C2/m β-Ga₂O₃ with 4.17% Ti-for-Ga substitution (1.6×10²¹ dopants per cm³) (periodic array of neutral dopants, site beside 6 O, at the undoped r2SCAN lattice, site symmetry m, no spin-orbit coupling) was studied in DFT (r2SCAN) (remark: the same calculation in HSE06 missed its lab check; dopant states pin the Fermi level, so the carrier count is an estimate), where its a-axis optical effective mass of the pure host with the Fermi level rigidly shifted to give the same electron density equals 0.302 m_e, its electron optical effective mass along b from the rigid bands of the pristine host at equal carrier density equals 0.302 m_e and its rigid-band optical effective mass of the undoped host along c* at the same electron density equals 0.291 m_e.

Within HSE06 on r²SCAN geometries, C2/m β-Ga₂O₃ with 8.33% Zr-for-Ga substitution (3.2×10²¹ dopants per cm³) (periodic array of neutral dopants, site beside 6 O, at the undoped r2SCAN lattice, no spin-orbit coupling) (remark: this method missed its lab check) is found to have an a-axis optical effective mass of the pure host with the Fermi level rigidly shifted to give the same electron density of 0.591 m_e, an electron optical effective mass along b from the rigid bands of the pristine host at equal carrier density of 0.556 m_e and a rigid-band optical effective mass of the undoped host along c* at the same electron density of 0.546 m_e.

Within DFT (r2SCAN), the β polymorph of Ga₂O₃ (C2/m) with 9.5×10²⁰ niobium atoms per cm³ in place of 2.5% of its gallium atoms (periodic array of neutral dopants, site beside 6 O, at the undoped r2SCAN lattice, site symmetry m, no spin-orbit coupling) (remark: the same calculation in HSE06 missed its lab check; dopant states pin the Fermi level, so the carrier count is an estimate) is found to have an a-axis optical effective mass of the pure host with the Fermi level rigidly shifted to give the same electron density of 0.382 m_e, an electron optical effective mass along b from the rigid bands of the pristine host at equal carrier density of 0.376 m_e and a rigid-band optical effective mass of the undoped host along c* at the same electron density of 0.367 m_e.

the β polymorph of Ga₂O₃ (C2/m) with 6.3×10²⁰ zirconium atoms per cm³ in place of 1.67% of its gallium atoms (periodic array of neutral dopants, site beside 6 O, at the undoped r2SCAN lattice, no spin-orbit coupling) was studied in LAK on r²SCAN geometries (remark: the same calculation in HSE06 missed its lab check), where its a-axis optical effective mass of the pure host with the Fermi level rigidly shifted to give the same electron density equals 0.400 m_e, its electron optical effective mass along b from the rigid bands of the pristine host at equal carrier density equals 0.393 m_e and its rigid-band optical effective mass of the undoped host along c* at the same electron density equals 0.386 m_e.

Within DFT (r2SCAN), β-Ga2O3 (C2/m) with Si on 8.33% of the Ga sites (3.2×10²¹ cm⁻³) (periodic array of neutral dopants, site beside 4 O, at the undoped r2SCAN lattice, no spin-orbit coupling) (remark: the same calculation in HSE06 missed its lab check) is found to have an a-axis optical effective mass of the pure host with the Fermi level rigidly shifted to give the same electron density of 0.625 m_e, an electron optical effective mass along b from the rigid bands of the pristine host at equal carrier density of 0.583 m_e and a rigid-band optical effective mass of the undoped host along c* at the same electron density of 0.574 m_e.

Within HSE06 on r²SCAN geometries, C2/m β-Ga₂O₃ with 4.17% Sn-for-Ga substitution (1.6×10²¹ dopants per cm³) (periodic array of neutral dopants, site beside 6 O, at the undoped r2SCAN lattice, site symmetry m, no spin-orbit coupling) (remark: this method missed its lab check) is found to have an a-axis optical effective mass of the pure host with the Fermi level rigidly shifted to give the same electron density of 0.482 m_e, an electron optical effective mass along b from the rigid bands of the pristine host at equal carrier density of 0.460 m_e and a rigid-band optical effective mass of the undoped host along c* at the same electron density of 0.457 m_e.

the β polymorph of Ga₂O₃ (C2/m) with 9.5×10²⁰ fluorine atoms per cm³ in place of 1.67% of its oxygen atoms (periodic array of neutral dopants, site beside 3 Ga (1 of them tetrahedral), at the undoped r2SCAN lattice, site symmetry m, no spin-orbit coupling) was studied in LAK on r²SCAN geometries (remark: the same calculation in HSE06 missed its lab check; another form is close in energy, and other methods may prefer it), where its a-axis optical effective mass of the pure host with the Fermi level rigidly shifted to give the same electron density equals 0.436 m_e, its electron optical effective mass along b from the rigid bands of the pristine host at equal carrier density equals 0.425 m_e and its rigid-band optical effective mass of the undoped host along c* at the same electron density equals 0.419 m_e.

Within TASK on r²SCAN geometries, C2/m β-Ga₂O₃ with 4.17% Hf-for-Ga substitution (1.6×10²¹ dopants per cm³) (periodic array of neutral dopants, site beside 6 O, at the undoped r2SCAN lattice, site symmetry m, no spin-orbit coupling) (remark: the same calculation in HSE06 missed its lab check) is found to have an a-axis optical effective mass of the pure host with the Fermi level rigidly shifted to give the same electron density of 0.517 m_e, an electron optical effective mass along b from the rigid bands of the pristine host at equal carrier density of 0.482 m_e and a rigid-band optical effective mass of the undoped host along c* at the same electron density of 0.480 m_e.

Within TASK on r²SCAN geometries, C2/m β-Ga₂O₃ with 4.17% Si-for-Ga substitution (1.6×10²¹ dopants per cm³) (periodic array of neutral dopants, site beside 4 O, at the undoped r2SCAN lattice, site symmetry m, no spin-orbit coupling) (remark: the same calculation in HSE06 missed its lab check) is found to have an a-axis optical effective mass of the pure host with the Fermi level rigidly shifted to give the same electron density of 0.517 m_e, an electron optical effective mass along b from the rigid bands of the pristine host at equal carrier density of 0.482 m_e and a rigid-band optical effective mass of the undoped host along c* at the same electron density of 0.480 m_e.

C2/m β-Ga₂O₃ with 4.17% Nb-for-Ga substitution (1.6×10²¹ dopants per cm³) (periodic array of neutral dopants, site beside 6 O, at the undoped r2SCAN lattice, site symmetry m, no spin-orbit coupling) was studied in TASK on r²SCAN geometries (remark: the same calculation in HSE06 missed its lab check; dopant states pin the Fermi level, so the carrier count is an estimate), where its a-axis optical effective mass of the pure host with the Fermi level rigidly shifted to give the same electron density equals 0.354 m_e, its electron optical effective mass along b from the rigid bands of the pristine host at equal carrier density equals 0.344 m_e and its rigid-band optical effective mass of the undoped host along c* at the same electron density equals 0.334 m_e.

Within DFT (r2SCAN), C2/m β-Ga₂O₃ with 4.17% W-for-Ga substitution (1.6×10²¹ dopants per cm³) (periodic array of neutral dopants, site beside 6 O, at the undoped r2SCAN lattice, site symmetry m, no spin-orbit coupling) (remark: the same calculation in HSE06 missed its lab check; dopant states pin the Fermi level, so the carrier count is an estimate) is found to have an a-axis optical effective mass of the pure host with the Fermi level rigidly shifted to give the same electron density of 0.325 m_e, an electron optical effective mass along b from the rigid bands of the pristine host at equal carrier density of 0.324 m_e and a rigid-band optical effective mass of the undoped host along c* at the same electron density of 0.312 m_e.

C2/m β-Ga₂O₃ with 4.17% Zr-for-Ga substitution (1.6×10²¹ dopants per cm³) (periodic array of neutral dopants, site beside 6 O, at the undoped r2SCAN lattice, site symmetry m, no spin-orbit coupling) was studied in LAK on r²SCAN geometries (remark: the same calculation in HSE06 missed its lab check), where its a-axis optical effective mass of the pure host with the Fermi level rigidly shifted to give the same electron density equals 0.498 m_e, its electron optical effective mass along b from the rigid bands of the pristine host at equal carrier density equals 0.478 m_e and its rigid-band optical effective mass of the undoped host along c* at the same electron density equals 0.475 m_e.